Simulation summary

Calculations on Sc6Ga2O(111) surface [#225] (half a plane of O termination above Sc3Ga) with r²SCAN yield an outward relaxation of surface O atoms relative to the slab center of -0.30 Å.

Calculations on the (110) surface of Sr2CoTaO6 [Fm-3m] (ending in half a plane of O over Sr2CoTaO2) with r2SCAN+U yield a surface energy σ of 1.8 J/m².

With r2SCAN+U, we obtain for Al4Cr2O9(01-11) surface [#165] (half a plane of O termination above Al, half a plane of O and O) a sphere-integrated magnetic moment of the topmost chromium atoms of 2.33 μB.

With r2SCAN+rVV10, we obtain for MnTaTe4 [C2/m] a net spin moment of 0.7 μ_B/atom.

Calculations on O vacancy in scheelite SrWO4 [I41/a] with r2SCAN with HSE06 band edges (remark: further charges may be stable) yield a double donor level (2+/+) above Ev of 2.42 eV, a double donor level (2+/+) below Ec of 3.63 eV, a donor level (+/0) above Ev of 3.45 eV and a donor level (+/0) below Ec of 2.59 eV.

Calculations on BaTa2O6(010) surface [#55] (half a plane of Ba termination above O, from the bulk band edges) with r²SCAN yield a VBM depth below vacuum of 6.0 eV.

With r2SCAN with HSE06 band edges, we obtain for the V_Mg defect in MgGe2O5 [#2] a number of unpaired electrons per defect of charge -1 of 1 and a number of unpaired electrons per defect of charge -2 of 0.00.

With r²SCAN, we obtain for Tb3Co11B4(10-10) surface [#191] (Tb3Co3 termination above CoB2) a work function of 3.8 eV.

With r2SCAN with HSE06 band edges, we obtain for the Sr_Ag defect in Ag2AlBS4 [#82] (2c site at fractional coordinates (0, 0.5, 0.25), growth optimized for forming this defect) a formation energy with the Fermi level at midgap of 1.89 eV.

Calculations on barytocalcite BaCa(CO3)2(10-1) surface (O termination above BaCO, from the bulk band edges) with HSE yield a conduction band minimum below the vacuum level of 0.0 eV.

Calculations on Ba2LaTaO6(11-1) surface [#12] (O termination above 2 Ba, from the bulk band edges) with HSE yield a conduction band minimum below the vacuum level of -0.4 eV.

Calculations on the (10-11) surface of Fe3GaGe2 [P6/mmm] (ending in half a plane of Fe over Ge) with r²SCAN yield a sphere-integrated magnetic moment of the topmost iron atoms of 2.87 μB.

With r2SCAN with HSE06 band edges, we obtain for the V_O defect in Na2UO2(P2O7) [#33] (Wyck. 4a, frac. coords. 0.22 0.53 0.25) (remark: further charges may be stable) an E_ZPL (hole capture, initial charge 0) of 2.95 eV, a Franck-Condon shift dFC for capture of a hole by a center of charge 0 of 0.56 eV, an average phonon energy for hole capture in charge state 0 of 101 meV, a classical activation barrier to radiationless hole capture at a centre of charge 0 of 2.51 eV, a PL peak position for radiative hole capture by the 0 charge state of 2.38 eV and an emission FWHM at 300 K for hole capture in charge state 0 of 0.57 eV.

Calculations on Li on Mg's site in MgAl2O4 [Cmcm] with r2SCAN with HSE06 band edges (remark: further charges may be stable) yield a spectral width of the emission at T = 300 K (e⁻ capture, initial q = 0) of 0.83 eV.

With PBE0, we obtain for Cl_O-Y_Zr in monoclinic ZrO2 [#14] a complex binding energy (Cl_O^{+} + Y_Zr^{-} -> (Cl_O–Y_Zr)^{0}, energy cost of separating the pair) of 0.49 eV and a complex binding energy (Cl_O^{0} + Y_Zr^{-} -> (Cl_O–Y_Zr)^{-}, energy cost of separating the pair) of 0.41 eV.

With r2SCAN with HSE06 band edges, we obtain for the Co_Zn defect in Zn3(AsO4)2 [#14] (Wyck. 2a, frac. coords. 0 0 0) (remark: further charges may be stable) a spectral width of the emission at T = 300 K (e⁻ capture, initial q = +1) of 0.61 eV.

With r²SCAN, we obtain for the (001) surface of YAM (Y4Al2O9) (half a plane of O termination above O, Y, Y, O, O, Al, AlO3, Y, Y, O, O, O, O, Y, Y, AlO3, Al, O, O, Y, Y, O and 2 O) a surface energy σ of 1.6 J/m².

Calculations on the (130) surface of BiCd2O2(AsO4) [#36] (CdO termination above O, from the bulk band edges) with HSE yield a VBM depth below vacuum of 6.8 eV.

With r²SCAN, we obtain for N_O-Ti_Mg in MgO a double donor level (2+/+) above Ev of -0.30 eV, a donor level (+/0) above Ev of 3.56 eV and an acceptor level (0/-) above Ev of 5.44 eV.

Calculations on Br on O's site in SrBiO2Br [Cmcm] (in the growth that favours it most) with r2SCAN with HSE06 band edges (remark: further charges may be stable) yield a formation energy with the Fermi level at midgap of 2.54 eV.

With HSE, we obtain for As_N-N_i in GaN a donor level (+/0) above Ev of 1.93 eV and a donor level (+/0) below Ec of 1.27 eV.

Calculations on S on F's site in ZrF4 [P21/c] (site 4e at 0.14 0.66 0.52) with r2SCAN with HSE06 band edges (remark: further charges may be stable) yield a triple donor level (3+/2+) above Ev of 3.06 eV, a triple donor level (3+/2+) below Ec of 4.79 eV, a double donor level (2+/+) above Ev of 3.22 eV, a double donor level (2+/+) below Ec of 4.62 eV, a donor level (+/0) above Ev of 3.60 eV and a donor level (+/0) below Ec of 4.25 eV.

Calculations on Li3DySb2(01-11) surface [#164] (half a plane of Li termination above Li and Sb) with r²SCAN yield a surface energy σ of 0.6 J/m².

With HSE, we obtain for Pr on Ca's site in CaGa2O4 [Pna21] (site 4a at 0.11 0.0 0) (remark: 4f levels left out) a donor level (+/0) above Ev of 4.83 eV and a donor level (+/0) below Ec of 0.04 eV.